Mn2NiCdSb2 (R3m) by PBEsol → N(E) within ~0.2 eV of EF 0.542 states/eV per atom, spin polarization around the Fermi energy -14.78 %, max. atomic spin moment ms 3.841 μB
NiReS₄ (P2/m) by PBE → N(E) within ~0.2 eV of EF 0.514 states/eV per atom
FeIr₂Sn (Fm3̄m) by PBEsol → N(E) within ~0.2 eV of EF 1.453 states/eV per atom, average band velocity magnitude at EF 1.734 10⁵ m/s, spin polarization around the Fermi energy -70.13 %, max. atomic spin moment ms 2.985 μB
GeSi3C (Cm) by GFN1-xTB (tight binding) → N(E) within ~0.2 eV of EF 0.055 states/eV per atom
MnCo4Ni3 (P-4m2) by PBEsol → N(E) within ~0.2 eV of EF 0.906 states/eV per atom, spin polarization around the Fermi energy -38.93 %, max. atomic spin moment ms 2.979 μB
Co₂HfSi₂ (I4/mmm) by LDA → N(E) within ~0.2 eV of EF 0.537 states/eV per atom
PdNiZn2 (P4/mmm), -1.6% uniaxial strain along [110] by PBEsol → N(E) within ~0.2 eV of EF 0.498 states/eV per atom, average band velocity magnitude at EF 5.251 10⁵ m/s
ZrHg3 (Pm-3m), on the lattice of ZrIr3 by SCAN → N(E) within ~0.2 eV of EF 0.584 states/eV per atom, average band velocity magnitude at EF 4.349 10⁵ m/s